Q: What does LAK with a full core hole on r2SCAN geometries give for an O atom (neighbours Ga at 1.87 Å (which has 4 O), Zn at 2.08 Å (4 O), Zn at 2.13 Å (4 O), In at 2.19 Å (6 O)) in InGaZnO₄ (amorphous, low density, 5.24 g/cm³) (defect-free quenched configuration #2, spectral broadening 1 eV, measured ZnO peak used as the energy calibration standard) (remark: not checked against measurements; a learned potential made the glass)?
A: The O K-edge absorption cross section at the 1st of 3 peaks is 1.19 Mb, the σ_abs at O K-edge peak 2 of 3 is 0.95 Mb and the maximum cross-section of the 3rd of 3 peaks in the O K-edge absorption spectrum is 0.76 Mb.

Task: estimate the binary-encounter-Bethe (BEB) theory on Hartree-Fock orbitals with an ωB97M-V threshold result for gaseous InMePh (name: methyl(phenyl)indium) (remark: not checked against measurements).
Answer: peak value of the total electron ionisation cross-section Q_ion 19.9 Å² and electron energy at which the ionization cross section peaks 72 eV

Q: What does PBE0-D3(BJ)/SMD//B3LYP-D4 with 12 explicit outer waters give for the ligand substitution [Au(H₂O)₂]⁺ + NO₃⁻ → [Au(NO₃)(H₂O)] + H₂O in aqueous solution (ligand, in any protonation state: nitrate) (remark: the same calculation in ωB97M-V/SMD missed its lab check; the method's mean absolute error on like measurements is 2.2 log units)?
A: The log stability constant (log₁₀ K) at 25 °C is 0.0.

Task: estimate the RPBE-D3//r2SCAN+rVV10 result for WCp2H2 adsorbed on α-cristobalite SiO2(101) with 4.9 single silanols per nm² (coverage 0.61 per nm², intact) (remark: the same calculation in r2SCAN+rVV10 missed its lab check).
Answer: adsorption energy E_ads (negative = exothermic) -1.07 eV

Task: estimate the r2SCAN+rVV10 result for a Se atom (in HSe, which has no bond to the surface; bonded to H; accepting 4 H bonds from N) of reacted H2Se (split into HSe (with no bond to the surface) and H (on N)) on (0001)-oriented β-Si₃N₄ with surface concentrations of 6.0 × 10¹⁴ NH₂/cm² and 6.0 × 10¹⁴ NH/cm² (adsorbed at an areal density of 0.67/nm²) (remark: other products may be lower).
Answer: bonded Se–H distance 1.47 Å, min. accepted H-bond length (H···A, donor N) 2.10 Å and height relative to the topmost heavy atom of the surface before adsorption 2.0 Å

Q: What does DD-r2SCAN give for Ba on Hf's site in monoclinic HfO2 (P21/c) (net spin 1 μB at charge +1 and 0 μB at charge 0)?
A: The ΔQ (+1/0) is 2.98 amu^½ Å and the peak atomic displacement for the +1/0 charge-state pair is 0.29 Å.

Q: What does RPBE give for P(Ir) in cubic Ir (Fm3̄m) (remark: not checked against measurements)?
A: The relative formation energy of P (most stable site = 0) is 0.00 eV.

Task: estimate the harmonic transition-state theory on optB88-vdW//rev-vdW-DF2 result for the reaction CFO* → CO* + F* on Mo(110) (remark: the same calculation in rev-vdW-DF2 missed its lab check on barriers).
Answer: decadic logarithm of the forward rate coefficient in s⁻¹ at 200 °C 11.4, decadic logarithm of the forward rate coefficient in s⁻¹ at 300 °C 11.7, decadic logarithm of the forward rate coefficient in s⁻¹ at 400 °C 11.9 and log₁₀(k_−1/s⁻¹), reverse step, per site with θ = 1 for each reacting adsorbate, T = 300 °C -1.5

Q: What does rev-vdW-DF2//r2SCAN+rVV10 give for the reaction AlH* + F* + H2(g) → AlH2* + HF(g) at a top Al atom (originally bonded to 5 F) on α-AlF₃ (112̄0) surface (1.39 nm² slab cell) (remark: not checked against measurements)?
A: The reaction energy of the ligand's uptake is 2.16 eV.

Task: estimate the RPBE//rev-vdW-DF2 result for CH₃(ads) on Ru(0001) (slab cell with a surface area of 1.02 nm²) (remark: at best metastable in rev-vdW-DF2; a forced packing, past saturation).
Answer: average chemisorption or physisorption energy per adsorbate at 12.8 per nm², negative if bound -0.56 eV

Task: estimate the DD-r2SCAN result for N(O) in bixbyite O₃Sc₂ (most stable geometry for each charge state) (remark: the supercell may bias an open shell's anisotropy; not checked against measurements).
Answer: algebraically smallest eigenvalue of Pij, the elastic dipole tensor, in the 0 charge state (positive if the crystal expands) 1.2 eV, median of the three elastic dipole tensor eigenvalues for the defect with charge 0 (positive when the crystal tends to expand) 2.4 eV and largest principal value of the elastic dipole tensor in charge state 0 (positive for lattice expansion) 5.0 eV

Q: What does r2SCAN+rVV10 give for the band of the rock of GeH3 bonded to Si (mixed with the motion of the slab's own bonds; 2 modes per cell) at the reacting site after the step GeH4(g) → GeH3* + H* (at two bonded surface atoms (bare Si and bare Si)) on Si(110) with adsorbed H covering the rest of the surface (1.3 nm² per periodic cell) (remark: the product may have lower forms)?
A: The position of the band's lowest-lying mode in the harmonic approximation is 480 cm⁻¹ and the maximum harmonic wavenumber among the band's modes is 496 cm⁻¹.

Task: estimate the r2SCAN ΔSCF on r2SCAN+rVV10 geometries result for a surface F atom (bonded to Al, and to Si of the adsorbate; 0.1 Å below the adsorbate-free surface's top heavy atom) beside reacted SiF4 (split into F3Si (on Al, F and O) and F (on Al)) on non-crystalline Al₂O₃ carrying 7.2 fluorine atoms per nm² of surface (adsorbed at an areal density of 0.90/nm²) (remark: its lab check passed, but had no case like this; one small patch, and a learned potential made the glass; the surface is metastable, as it has a lower form; other products may be lower).
Answer: binding energy Eb of the fluorine 1s level with respect to the vacuum level of the surface without adsorbates (calibrated to one measured line) 693.20 eV

Q: What does r2SCAN + Boltzmann transport with a constant mean free path give for monoclinic zirconium titanium telluride ZrTiTe₄ (P2/m) (r2SCAN-relaxed structure, b < c < a) (remark: this method missed its lab check; without dispersion, so weakly bound layers or chains may lie too far apart; so anisotropic that a polycrystal's value can lie far from the mean)?
A: The apparent carrier density 1/(e·abs(⟨RH⟩)) at 295 K is 0.174 ×10²² cm⁻³ and the Hall mobility per nanometre of carrier mean free path (T = 295 K) is 6.10 cm²/(V s).

Q: What does r2SCAN+rVV10 give for wurtzite AlN in which Zn replaces 2.08% of the cations and O replaces 2.08% of the anions (fully relaxed, one Al₄₇ZnN₄₇O SQS, lowest unconstrained polarization switching pathway found for 48 f.u.)?
A: The V‡ per cation site is 21.22 Å³, the c/a ratio at the saddle point is 1.621 and the computed band gap Eg (at the transition state) is 4.11 eV.

Task: estimate the r2SCAN result for interstitial B at the coincidence interface of RuAl(110) with Ti-terminated TiN(111) (solute coverage 1 atom per 1.64 nm², 13:21 coincidence cell, 11.3° rotation, TiN strained 1.7% and -1.2%) (remark: this method missed its lab check; an idealized interface, with no sites tried inside the TiN; the conductor would break within itself first).
Answer: change in ideal work of separation per segregant atom, Rice-Wang thermodynamic model, segregant on the TiN fracture surface (negative if embrittling) 0.94 eV and areal change in work of separation caused by the solute (negative if embrittling), solute on the TiN fracture surface 0.09 J m⁻²